First-principles data

Formula, Space group, Theory, Atomic volume [Å³/atom]
tetragonal Ni2RhPd, "I4/mmm, #139", r2SCAN meta-GGA, 13
InSn2, I4/mmm, r2SCAN meta-GGA, 27